First-principles data

We ran hybrid DFT (HSE06) on ScBiS3 [R3m] and found that its calculated band gap is 2.05 eV.
When RuHfTe [F-43m] is calculated with DFT (r2SCAN), the density is 11.02 g/cm³, the energy above competing phases is 65 meV/atom and the cohesive energy is 5.70 eV/atom.
We ran r2SCAN+rVV10 on a (100)-oriented surface of NaZnMoO5H [Pnma] and found that its surface energy is 0.62 J/m².
When IrRhSc2 [P4/mmm] (spin-orbit: if heavy) is calculated with Ziman's formula (on r2SCAN's electron-phonon coupling, with PBEsol's spin-orbit correction), the rise of the phonon-limited resistivity with temperature at 300 K in r2SCAN, with any correction for spin-orbit coupling is 0.373 % per K.
We ran r2SCAN+U on a (11-20)-oriented surface of PdNi3Tl4O14 [R-3m] (spin-restricted) and found that its surface energy is 1.36 J/m².
We ran r2SCAN+U on Na5Mn2AlF12 [P21/c] and found that its volume is 12.1 Å³ per atom.
We ran DFT (r2SCAN) on orthorhombic RuTe2 (temperature: 300) and found that its lattice thermal conductivity along c at 300 K by the Boltzmann equation in r2SCAN is 26.45 W/(m K).
When TaSe [R-3m] is calculated with rev-vdW-DF2, the formation energy is -0.58 eV per atom.
We ran r2SCAN+rVV10 on CdSiSb2 [I-42d] and found that its volume is 29.9 Å³ per atom.
We ran DFT (r2SCAN) on Al4AgCs3O8 [Cmcm] and found that its net magnetic moment is 0.00 μB per atom.
When ScAgSe2 [Fd-3m] (carriers: holes, per-atom: 0.05) is calculated with DFT (r2SCAN), the superconducting temperature with 0.05 holes per atom in r2SCAN is 1.9 K, the superconducting temperature by anisotropic theory with 0.05 holes per atom in r2SCAN is 1.9 K, the electron-phonon coupling λ with 0.05 holes per atom in r2SCAN is 0.68 and the logarithmic mean energy of the phonons that couple with 0.05 holes per atom in r2SCAN is 6.0 meV.
We ran Boltzmann equation in r2SCAN+rVV10 on ordered Ga0.5Al0.5Te [R3m] (temperature: 300) and found that its mean lattice thermal conductivity at 300 K by the Boltzmann equation in r2SCAN is 13.14 W/(m K), its lattice thermal conductivity in its worst direction at 300 K by the Boltzmann equation in r2SCAN is 1.68 W/(m K), its ratio of the best direction's lattice thermal conductivity to the worst's at 300 K by the Boltzmann equation in r2SCAN is 11.22, its mean width of the phonons, as a share of their frequency, at 300 K by the Boltzmann equation in r2SCAN is 0.82 % and its share of the lattice thermal conductivity that is tunnelling between modes at 300 K by the Boltzmann equation in r2SCAN is 0.15 %.